crystal; method; remark; thermodynamic threshold (T = 0 K) [eV]
dissociative (e,2e) ionization of gas-phase HfF₂(OH) to OH⁺ and neutral HfF₂; B2GP-PLYP-D3(BJ)//ωB97X-D3(BJ); "not checked against measurements; the spin-orbit correction may lower a closed shell slightly too much"; 18.50
the gas-phase dissociative ionization e⁻ + Hf(MeCp)(NMe2)2 → Hf(NMe2)2 + MeCp⁺ + 2 e⁻; PBE0-D3(BJ)//ωB97X-D3(BJ); "not checked against measurements; a ground state's spin is unsure"; 12.08
the gas-phase dissociative electron attachment e⁻ + SiH2Ph → SiHPh⁻ + H; CCSD(T)//ωB97X-D3(BJ); not checked against measurements; 1.65
dipolar dissociation (DD) channel e⁻ + La(SiH₃)Cl₂ → [SiH₃]⁻ + [LaCl₂]⁺ + e⁻ (gas phase); ωB97M-V//ωB97X-D3(BJ); not checked against measurements; 6.86